First-principles data

compound & space group & system & theory & remark & result \\
\hline
AgScSnO4 & I-4 & - & DFT (LDA) & - & computed bandgap 1.33 eV \\
cubic HfAuCuAl & F-43m & - & HISS & - & density of states within about 0.2 eV of the Fermi energy 0.258 states/eV per atom; ⟨vF⟩ 8.963 10⁵ m/s; G_VRH 39.93 GPa; polycrystalline Young's modulus (Hill) 110.1 GPa; elastic stiffness coefficient c11 181.3 GPa; elastic stiffness coefficient c12 135.9 GPa \\
tetragonal ordered Cs0.5Rb1.5S & P-4m2 & - & PET-OMat-S (machine-learned potential) & - & cell volume per atom 41.8 Å³/atom \\
trigonal In4Al2AsSb5 & P3m1 & biaxial ε∥ = -1%, (0001) plane & DFT-PBEsol & - & strain energy per atom 2.006 meV atom⁻¹; mean biaxial stress (tension positive) -1.028 GPa \\
tetragonal CuPtNiAl3 & P4mm & - & rSCAN & doubtful: it includes the strain energy of another functional's geometry & ΔHf -0.63 eV atom⁻¹ \\
LuAu2GaS4 & I-4 & - & PET-OMat-S (machine-learned potential) & - & ΔHf -0.70 eV atom⁻¹ \\
orthorhombic ordered Mg0.5Zn0.5Se & Pmma & - & DFT-PBEsol & - & computed bandgap 1.53 eV \\
tetragonal Cs2KZrOH5 & I4mm & uniaxial strain ∥ [100]: -0.5% & DFT-PBEsol & - & cell volume per atom 19.9 Å³/atom \\
trigonal Nb3SnS8 & P-3m1 & - & r2SCAN+rVV10 & doubtful: it includes the strain energy of another functional's geometry & ΔHf -0.98 eV atom⁻¹ \\
Li2MgZnN2 & R3m & - & WC & - & direction-averaged hole mass mh (harmonic mean) 0.460 m₀ \\
monoclinic Rb3LaBr6 & C2/m & same cell size and shape as Rb3LaCl6 & DFT-PBEsol & - & computed lowest direct bandgap 4.452 eV \\
monoclinic InGa2BPN3 & Cm & - & DFT-PBEsol & - & cell volume per atom 12.5 Å³/atom \\
rhombohedral ordered Hg0.2Zn0.8Se0.4Te0.6 & R3m & - & DFT-HSE06 & without LO-TO splitting & highest phonon wavenumber at q = 0 (without LO–TO splitting) 227 cm-1 \\
SrCaLa2Au & P4/mmm & - & vdW-DF-cx & - & density of states within about 0.2 eV of the Fermi energy 1.528 states/eV per atom \\
MgBe2SeS2 & Cc & - & DFT-r2SCAN & - & cell volume per atom 17.9 Å³/atom \\
tetragonal AgHg2InSe4 & I-42m & biaxial ε∥ = -2%, (001) plane & r2SCAN+D3(BJ) & - & cell volume per atom 28.1 Å³/atom \\